DFT results

According to DFT-PBEsol, the band of the Hf-O stretch of OH bonded to Hf and Ti (mixed with the Hf-O stretch of O bonded to Hf and Ti; skeletal bend at Ti bonded to three Cl and two O; one mode per cell) at the reacting site after the step Hf-O-H* + TiCl4 → Hf-O-TiCl3* + HCl (earlier: HfCl4 binds at O-H and loses Cl as HCl, then H2O replaces the grafted group's Cl with OH, releasing HCl (three times)) on α-cristobalite SiO2(101) with 4.9 single silanols per nm² (1.6 nm² cell) (remark: the product may have lower forms) has a mean length of the bonds involved in the stretch of 2.042 Å.